DFT results

Ba2IrCuAl4 (space group Amm2) / DFT (LDA) (remark: doubtful: it includes the strain energy of another functional's geometry) / E$_{form}$ -0.4 eV atom⁻¹
Sn$_{3}$O$_{4}$ (space group P2$_{1}$/c, #14), +1.5% isotropic strain within the (100) plane / r2SCAN+rVV10 / longest Sn bond length in the first coordination shell 2.125 angstrom / perpendicular strain ε$_{⊥}$ along the (100) normal -0.918 %
HfVSb (space group I4/mmm), -0.5% biaxial strain in the (110) plane / revTPSS / calculated energy band gap 0.0 eV
NaK$_{2}$GeOF$_{5}$ (space group I4mm, #107), +2.25% isotropic strain within the (110) plane / DFT (r2SCAN) / calculated minimum direct energy gap 4.088 eV
Mg3Y4Sn (space group R-3m), -2.4% uniaxial strain along [11-20], other dimensions held / DFT-PBEsol / mean density of states in a window of roughly ±0.2 eV centred on E$_{F}$ 0.771 states/eV per atom / strain energy 5.123 meV per atom / axial stress under uniaxial loading (tensile positive) -2.677 GPa
Ca5BiPO2 (space group Cm) / PBEsol+D3(BJ) / electron effective mass 0.23 m₀
SnSeTe (space group C2/m, #12), (100) plane strained biaxially by +1%, remaining dimensions unchanged / hybrid DFT (HSE06) / calculated energy band gap 0.0 eV
HfCu4Zn (space group F-43m), -1.5% uniaxial strain along [110] / DFT (r2SCAN) / mean atomic volume 13 Å^3/atom